DFT results

According to scalar-relativistic r2SCAN, an isolated pair of neutral N and Cu atoms (lowest electronic state found, the interaction energy over the bare nuclei's repulsion) (remark: not checked against measurements) has a screening function at r = 1.5 Å of -0.000786.
At the rev-vdW-DF2 level, the surface reaction CHCHCHCH* + O* ⟶ CHCHCHC* + OH* on the Mo(110) slab (remark: not checked against measurements) shows a ΔE of reaction with adsorbates at infinite separation of 0.76 eV.
According to r2SCAN-D4//ωB97X-D3(BJ), the gas-phase protolysis NbCl5 + N2H4 → Nb(NH2NH)Cl4 + HCl (remark: the same calculation in ωB97M-V missed its lab check on transition metals' reaction enthalpies) has a 298 K reaction enthalpy of -31.7 kJ mol⁻¹.
At the transition-state theory on rev-vdW-DF2//r2SCAN+rVV10 level, the reaction RuO4 → RuO3* + O* at a full inhibitor layer of 2,2,6,6-tetramethyl-3,5-heptanedione (enol) (bound by Hthd → C11H19O2* + ½ H2; 1.3 per nm²), less one molecule per cell, on clean Cu(111) surface (lateral cell area 1.48 nm², under 10 Pa of gas) (remark: not checked against measurements; the inhibitors move aside, over an unknown barrier; with estimated vibrations) shows an Arrhenius activation energy referenced to the adsorbed state at 250 °C of 0.93 eV, a log10 of the forward rate constant from the adsorbed state (s⁻¹) at 250 °C of 4.2, a log10 k$_r$ (reverse reaction, k$_r$ in s⁻¹) at 250 °C of 9.8 and a log10 of the forward rate per site in s⁻¹ at 250 °C, ignoring the reverse reaction of 4.0.
According to transition-state theory on rev-vdW-DF2 on r2SCAN+rVV10 geometries, one Kr atom on free-standing graphene with a six-atom hole (one ring) whose 6 rim atoms are replaced by O (remark: not checked against measurements; rough, by a factor of ten or more; no tunnelling) has a log₁₀ of the per-pore translocation rate in s⁻¹ from gas at 25 °C and 1 bar of -7.1 and a log₁₀ of the per-pore translocation rate in s⁻¹ from gas at 400 °C and 1 bar of 0.1.
According to DFT-HSE06, Al-site Ta (Ta$_{Al}$) in 2H-aluminum nitride has a shortest Ta–N bond length, q = +2 of 1.93 Å, an off-centre displacement of the Ta atom at charge +2 of 0.05 Å, a shortest Ta–N bond length, q = +1 of 1.96 Å, an off-centre displacement of the Ta atom at charge +1 of 0.18 Å, a shortest Ta–N bond length, q = 0 of 2.04 Å and an off-centre displacement of the Ta atom at charge 0 of 0.30 Å.
According to harmonic transition-state theory on rev-vdW-DF2, the dissociation step *cyclo[CH(SiH)CHCHCHCH] → *C5H5 + *SiH on TiSi(210) (Si-terminated, axes b < c < a) (remark: this method missed its lab check on barriers) has a log10(k$_1$/s⁻¹), forward step, T = 200 °C of 7.2, a log10(k$_1$/s⁻¹), forward step, T = 300 °C of 8.3, a log10(k$_1$/s⁻¹), forward step, T = 400 °C of 9.1 and a log10 of the reverse rate constant in s⁻¹ at 300 °C, per site at unit coverages of 5.4.
At the DFT-HSE06 level, Al-site Mn (Mn$_{Al}$) in sapphire (aluminum oxide) (-1 charge state with 5 unpaired e⁻) shows a separation between the manganese atom and each of its 3 nearest oxygen atoms of 1.98 Å, a force constant k of the Mn–O stretch (3 nearest O atoms) of 9.2 eV/Å², a 4th to 6th shortest Mn–O interatomic distance of 2.20 Å and a radial spring constant between manganese and the 4th to 6th closest oxygen atoms of 2.3 eV/Å².
At the transition-state theory on rev-vdW-DF2//r2SCAN+rVV10 level, the etch step (*N)2(*NH)SnF + HF(g) → (*N)2SnF2···*NH2 (HF adding across the Sn-N back bond (to *NH); Sn in place of the reacting Si atom) on β-Si$_3$N$_4$(0001) with surface group densities of 6.0 nm⁻² for NH$_2$ and 6.0 nm⁻² for NH (1.50 nm² surface cell) (remark: r2SCAN+rVV10 missed its lab check on barriers; the saddle may be that of another motion) shows a base-10 logarithm of the reaction rate in s⁻¹ per unoccupied site, starting from the gaseous reactant at 1 Torr and 250 °C of 2.1, a base-10 logarithm of the reaction rate in s⁻¹ per unoccupied site, starting from the gaseous reactant at 1 Torr and 600 °C of 2.1, a log10 of the rate constant in s⁻¹ for reaction from the adsorbed state at 25 °C of -0.2, a log10 of the rate constant in s⁻¹ for reaction from the adsorbed state at 250 °C of 5.1 and a log10 of the rate constant in s⁻¹ for reaction from the adsorbed state at 600 °C of 7.9.
According to r2SCAN with semicore states, the 18 Ga atoms in non-crystalline In–Ga–Zn oxide with [In]:[Ga]:[Zn] = 2:1:1 (non-defective cell, melt-quench realization 2) (remark: such values missed their lab check; a learned potential made the glass) has a mean absolute ⁷¹Ga quadrupolar coupling constant C_Q over all sites of 17.1 MHz, a ⁷¹Ga QCC C_Q (mean magnitude over the 12 atoms with oxygen coordination number 4) of 18.6 MHz and a ⁷¹Ga QCC C_Q (mean magnitude over the 6 atoms with oxygen coordination number 5) of 14.1 MHz.
According to r2SCAN-D4//ωB97X-D3(BJ), the gas-phase dissociative ionization e⁻ + ZrCl3(OPh) → ZrCl3 + OPh⁺ + 2 e⁻ (remark: not checked against measurements) has a thermodynamic threshold energy at 0 K of 12.86 eV.
At the DFT-PBEsol level, off-center Cl on Zr's site in Zr3Al (Pm-3m) (remark: not checked against measurements) shows a ΔE$_f$ relative to the most stable Cl site (Zr-rich limit set by E$_f$ = 0 for a native defect) of 0.70 eV, a ΔE$_f$ relative to the most stable Cl site (Al-rich limit set by E$_f$ = 0 for a native defect) of 0.00 eV and an E$_f$ − E$_f$,min for Cl sites at mid-range chemical potentials of 0.00 eV.
At the transition-state theory on r2SCAN+rVV10 level, the reaction Si-O + H2O → Si-OH + H-O of one molecule with one Si-O bond in densified amorphous SiO2 (at one 1.61 Å bond picked as typical, with the attacked Si bonded to 4 O, and the leaving O to 2 Si at an angle of 143° to the bond) (remark: not checked against measurements; the glass is a bond-switching model; other bonds change too; includes the molecule's move from another atom, where it may react more easily; no tunnelling or back reaction) shows a pre-exponential factor including the ZPE term at 25 °C (log10 of the value in s⁻¹) of 14.5, a log10 of the rate constant in s⁻¹ from the pre-reaction complex at 400 °C of 4.3, a pre-exponential factor including the ZPE term at 400 °C (log10 of the value in s⁻¹) of 13.6, a log10 of the rate constant in s⁻¹ from the pre-reaction complex at 900 °C of 8.0 and a pre-exponential factor including the ZPE term at 900 °C (log10 of the value in s⁻¹) of 13.3.
According to DFT-HSE06, a H–vacancy defect pair (H$_{i}$–V$_{N}$) in disilicon dinitride oxide (Si$_2$N$_2$O) (Cmc2$_1$) (global-minimum configuration found for each charge state) (remark: not checked against measurements) has a formation energy relative to the unstrained crystal at -1.5% hydrostatic volume strain, charge -2, Fermi energy at the valence band edge of 58 meV, a formation energy relative to the unstrained crystal at +1.5% hydrostatic volume strain, charge -2, Fermi energy at the valence band edge of -43 meV, a ΔE$_{form}$ (-2% biaxial strain, (001) plane, q = -2, E$_F$ at VBM) of -17 meV, a ΔE$_{form}$ (+2% biaxial strain, (001) plane, q = -2, E$_F$ at VBM) of 20 meV, a formation energy relative to the unstrained crystal at -1% strain under [100] uniaxial stress, charge -2, Fermi energy at the valence band edge of 115 meV and a formation energy relative to the unstrained crystal at +1% strain under [100] uniaxial stress, charge -2, Fermi energy at the valence band edge of -126 meV.
According to r2SCAN+rVV10, the reaction Ge2H6(g) → Ge2H5* + H* (dissociative adsorption) at the two atoms of one dimer (bare Ge and bare Ge) on clean silicon (001) surface with a 2×1 reconstruction (2.36 nm² surface cell) (remark: not checked against measurements) has an adsorption energy of the reactant before it reacts (negative values mean binding) of -0.71 eV and an overall reaction energy, from the separated reactants to the product of -2.14 eV.
At the rev-vdW-DF2 level, cleavage of hydrogen from surface-bound (CH$_3$)$_3$CNH$_2$, with (CH$_3$)$_3$CNH and H both staying adsorbed, on tetragonal WSi$_2$(112) terminated by silicon (remark: this method missed its lab check) shows an activation energy from the adsorbed reactant of 1.00 eV and a transition-state energy referenced to the vapor-phase reactant of -0.41 eV.
At the RPBE level, Al_ad on Al-terminated C15-Al$_2$Lu(111) (unreconstructed surface, lowest-energy termination) (remark: the same calculation in r2SCAN missed its lab check on pure metals' adatoms) shows a migration energy barrier of 0.55 eV and a diffusion activation energy Q = E$_f$ + E$_m$, stoichiometric crystal at 300 °C of 1.51 eV.
At the r2SCAN on r2SCAN+rVV10 geometries level, a (100) slab in vacuum with 6 cation layers cleaved from bulk rock-salt ZnO (space group Fm-3m) (nothing adsorbed on either face) (remark: not checked against measurements) shows a surface energy γ (mean of both faces) of 0.82 J/m2, an energy relative to bulk wurtzite (P63mc) of 359.1 meV per cation, an energy of the crystal that it was cut from relative to the bulk wurtzite (P63mc) phase of 203.3 meV per cation and an absolute vacuum-level difference between the two surfaces of 0.01 eV.
According to ωB97M-V//ωB97X-D3(BJ), gaseous AlEt (name: ethylaluminium) has an energy change of the cation on relaxation from the neutral geometry of -0.12 eV.
At the transition-state theory on rev-vdW-DF2//r2SCAN+rVV10 level, trimethoxy(propyl)silane adsorbed on bare C54-TiSi2(001) (1.57 nm² cell) (remark: not checked against measurements; a lower, reacted state exists; includes a rearrangement of the surface; the slab has a lower form) shows an Arrhenius activation energy of molecular desorption at 250 °C of 1.93 eV, a log10[k$_{des}$,mol (s⁻¹)] at 150 °C of -1.9, a log10[k$_{des}$,mol (s⁻¹)] at 250 °C of 2.5, a log10[k$_{des}$,mol (s⁻¹)] at 350 °C of 5.5 and a log10[k$_{des}$,mol (s⁻¹)] at 450 °C of 7.6.
At the r2SCAN+rVV10 level, one He atom in hydrogenated amorphous silicon nitride (a-SiN:H, 20 at.% H, Si$_{44}$N$_{62}$H$_{26}$ supercell) (most stable location in one simulation box, center-to-nearest-atom distance in undisturbed glass: 2.25 Å, shortest contact: He···H 2.29 Å) (remark: not checked against measurements; the glass is a bond-switching model) shows an incorporation energy relative to the isolated gas species (negative if bound) of 0.02 eV and a solution-energy zero-point correction ΔE$_{ZPE}$ of 0.03 eV.
At the ωB97M-V//r2SCAN+rVV10 level, the reaction Hf* + F* + SiCl4(g) → HfCl* + SiFCl3(g) at a top Hf atom (originally bonded to 6 F) on (100) surface of HfF$_4$ (1.52 nm² surface cell) (remark: not checked against measurements) shows a reaction energy of the ligand's uptake of -0.30 eV.
According to DFT-r2SCAN, a dangling bond on a Si atom back-bonded to two Si atoms and one Ge atom near the interface of nitrided SiO$_2$ with Si$_{0.75}$Ge$_{0.25}$(110) pseudomorphically strained to Si (0.9 Å into the Si0.75Ge0.25 from interface 2, total charge 0, reaction: Si• + H2 → Si-H + H) (remark: one path at one site in one model; the released atom ends up bonded, not free; the same calculation in HSE06 missed its lab check) has a forward activation energy of 0.91 eV, a barrier height for the reverse reaction of 0.59 eV and a reaction energy of 0.33 eV.
According to transition-state theory on r2SCAN+rVV10, the reaction Ru(tmm)(CO)3 → Ru(tmm)(CO)2* + CO* (Ru(tmm)(CO)3 = tricarbonyl(trimethylenemethane)ruthenium) at a full inhibitor layer of butyltrihydroxysilane (bound by Si(nBu)(OH)3 → SiC4H11O3* + ½ H2; 5.6 per nm²), less one molecule per cell, on clean (100)-oriented TiN surface (lateral cell area 1.78 nm², under 10 Pa of gas) (remark: not checked against measurements; from a constrained structure, not a true saddle; with estimated vibrations) has a log10 of the pre-exponential factor for the reaction from the adsorbed state in s⁻¹ at 250 °C of 11.3 and a log10 of the forward rate constant from the adsorbed state (s⁻¹) at 250 °C of -54.3.
According to CCSD(T)//ωB97X-D3(BJ), gaseous ReOCl2 (name: dichlorooxorhenium) (remark: not checked against measurements) has a vertical IP of 9.12 eV, an electron affinity (vertical) of 1.85 eV, an adiabatic electron affinity of 2.02 eV and an E(neutral) − E(anion) at the anion's equilibrium geometry of 2.10 eV.
At the transition-state theory on rev-vdW-DF2//r2SCAN+rVV10 level, the reaction [C6H6N]* + Ru(tmm)(CO)3 → [C6H6N]Ru(tmm)(CO)2* + CO (Ru(tmm)(CO)3 = tricarbonyl(trimethylenemethane)ruthenium) at a full inhibitor layer of aniline (bound by aniline + OH* → C6H6N* + H2O; 3.8 per nm²) on amorphous RuO$_2$ film on Ru(0001) bearing 3.8 OH/nm² (model of the native oxide on Ru) (lateral cell area 1.57 nm², under 10 Pa of gas) (remark: not checked against measurements; from a constrained structure, not a true saddle; its electronic state is in doubt; one patch of a glass that a learned potential made; the final products' energy is unknown; with estimated vibrations) shows a lg(r$_{net}$ / s⁻¹) per site, competing pathways excluded, T = 150 °C of -40.8, a lg(r$_{net}$ / s⁻¹) per site, competing pathways excluded, T = 250 °C of -33.2 and a lg(r$_{net}$ / s⁻¹) per site, competing pathways excluded, T = 350 °C of -28.1.
According to DFT-r2SCAN, interstitial Ta (Ta$_{i}$) in ditungsten nitride (W$_2$N) (I4$_1$/amd) (remark: not checked against measurements; the host's order may not be its lowest; the ideal crystal is unstable in this method; it pushes an atom of W off its site) has an impurity formation energy of Ta with μ_Ta = E$_{bulk}$(Ta) of 7.77 eV.
According to LC-ωPBE-D3(BJ)/SMD//B3LYP-D4, the aqueous cleavage of the Si-O bond of Si(OH)2-O in the ring Si(OH)2O(SiH2O)3 (a cluster model of SiO2) by water (3 further explicit waters, in pure water, associative path) (remark: this method missed its lab check; the change with temperature is unreliable) has a per-bond log10 TST rate (rate in s⁻¹) in water alone at T = 80 °C of -1.2 and a per-bond log10 TST rate (rate in s⁻¹) in water alone at T = 160 °C of -0.5.
According to r2SCAN on r2SCAN+rVV10 geometries, Sc_Al–Sc_Al pair at the 180° (11$\bar{2}$0) domain wall in wurtzite AlN (migration of an armchair inversion boundary held planar, one defect pair per 107 Å² of wall, overall charge 0, nonpolar parent-cell positions (0.333, 0.667, 0) and (-0.333, 0.333, -0.5)) (remark: not checked against measurements) has an overall energy barrier for the domain wall to pass the defect, easier direction of 2.150 eV, an overall energy barrier for the domain wall to pass the defect, harder direction of 2.168 eV and a ΔE‡ for motion of the undefected domain wall, same area of wall of 2.048 eV.
At the DFT-r2SCAN level, the (311) surface of magnesium oxide (MgO) (Fm$\bar{3}$m) (stepped cleavage, slab 16.4 Å thick, in-plane lattice vectors of 5.14 and 5.93 Å at 107° to each other) (remark: may depend on the slab's thickness; may be a surface state) shows an energy to raise an electron from the highest filled state to the vacuum level of 4.39 eV.
According to r2SCAN+rVV10, one H2O molecule in a-Y$_2$O$_3$ (site of lowest insertion energy in one supercell, nearest atom of the unperturbed glass 2.41 Å from its center, tightest contact H–O 1.55 Å, thermal motion neglected) (remark: a learned potential made the glass; for the intact gas, which may also react with the glass) has a harmonic vibrational frequency of the guest's 7th highest mode with the glass atoms frozen of 380 1/cm, a harmonic vibrational frequency of the guest's 8th highest mode with the glass atoms frozen of 280 1/cm and a harmonic vibrational frequency of the guest's 9th highest mode with the glass atoms frozen of 210 1/cm.
According to scalar-relativistic ωB97M-V, an isolated pair of neutral Na and Ni atoms (lowest electronic state found, relative to the separate atoms) (remark: not checked against measurements) has an interatomic potential at 1 Å of 47.60 eV, an interatomic potential at 1.1 Å of 28.90 eV, an interatomic potential at 1.2 Å of 17.75 eV, an interatomic potential at 1.3 Å of 11.08 eV, an interatomic potential at 1.4 Å of 7.021 eV and an interatomic potential at 1.5 Å of 4.465 eV.